Ru in #225
functional: GFN1-xTB (tight binding)
longitudinal sound speed in the polycrystalline material: 5.904 km/s
S-wave velocity of the polycrystalline material: 3.560 km/s
elastic-constant Debye temperature T$_D$: 485.8 K
experimental value: Ru (P63/mmc): Debye temperature 600 K (0 K); Ru (hcp, P63/mmc): longitudinal speed of sound 6530 m/s (293 K), transverse speed of sound 3740 m/s, or 3.74 km/s

BaTiO$_3$ in #221, fixed PbTiO$_3$ cell
functional: SevenNet-l3i5 (machine-learned potential)
longitudinal sound speed in the polycrystalline material: 7.522 km/s
S-wave velocity of the polycrystalline material: 4.253 km/s
elastic-constant Debye temperature T$_D$: 606.3 K
experimental value: unstrained BaTiO3 (P4mm): longitudinal speed of sound 5.64 km/s, transverse speed of sound 3.03 km/s (density 5.5 g/cm3)

Sr$_3$PBi in #221
functional: CHGNet 0.3.0 (machine-learned potential)
longitudinal sound speed in the polycrystalline material: 2.974 km/s
S-wave velocity of the polycrystalline material: 1.357 km/s
elastic-constant Debye temperature T$_D$: 135.1 K

NbMo in #221
functional: GGA-PBEsol
longitudinal sound speed in the polycrystalline material: 6.031 km/s
S-wave velocity of the polycrystalline material: 3.039 km/s
elastic-constant Debye temperature T$_D$: 400.4 K
experimental value: Nb0.5Mo0.5 (alloy, bcc, Im-3m): Debye temperature 380 K (calorimetric)

ErVO3 in Pm-3m
functional: PET-OMat-S (machine-learned potential)
longitudinal sound speed in the polycrystalline material: 5.801 km/s
S-wave velocity of the polycrystalline material: 2.737 km/s
elastic-constant Debye temperature T$_D$: 404.7 K

cubic CrN
functional: GGA-PBE
remark: not the ground state; doubtful
longitudinal sound speed in the polycrystalline material: 7.357 km/s
S-wave velocity of the polycrystalline material: 4.050 km/s
elastic-constant Debye temperature T$_D$: 648.3 K

fcc Ti
functional: SevenNet-l3i5 (machine-learned potential)
longitudinal sound speed in the polycrystalline material: 5.149 km/s
S-wave velocity of the polycrystalline material: 1.333 km/s
elastic-constant Debye temperature T$_D$: 175.0 K
experimental value: Ti (P63/mmc): longitudinal speed of sound 6100 m/s (298 K); Ti (phase not stated): transverse speed of sound 3125 m/s (polycrystal, 293 K, isotropic, unbounded solid); Ti (α, hcp, P63/mmc): Debye temperature 426 K

rock-salt InN in #225
functional: SevenNet-l3i5 (machine-learned potential)
longitudinal sound speed in the polycrystalline material: 5.716 km/s
S-wave velocity of the polycrystalline material: 3.218 km/s
elastic-constant Debye temperature T$_D$: 452.5 K
experimental value: InN (P63mc): Debye temperature 660 K (298 K)

inverse perovskite Sc$_3$AlN
functional: MACE-MPA-0 (machine-learned potential)
longitudinal sound speed in the polycrystalline material: 7.872 km/s
S-wave velocity of the polycrystalline material: 4.838 km/s
elastic-constant Debye temperature T$_D$: 616.7 K

Ga$_4$SbAs$_3$ in #215, fixed In$_4$SbAs$_3$ cell
functional: PET-MAD-S 1.6 (machine-learned potential)
longitudinal sound speed in the polycrystalline material: 3.768 km/s
S-wave velocity of the polycrystalline material: 2.543 km/s
elastic-constant Debye temperature T$_D$: 266.0 K

Fe3Au in Pm-3m
functional: EAM (force field)
longitudinal sound speed in the polycrystalline material: 3.982 km/s
S-wave velocity of the polycrystalline material: 1.868 km/s
elastic-constant Debye temperature T$_D$: 266.7 K

CdSe in Fm-3m
functional: PET-MAD-S 1.6 (machine-learned potential)
longitudinal sound speed in the polycrystalline material: 3.870 km/s
S-wave velocity of the polycrystalline material: 2.091 km/s
elastic-constant Debye temperature T$_D$: 244.6 K
experimental value: CdSe (P63mc): longitudinal speed of sound 3.63 km/s, transverse speed of sound 1.54 km/s (single crystal, 300 K, piezoelectrically active shear mode), Debye temperature 180 K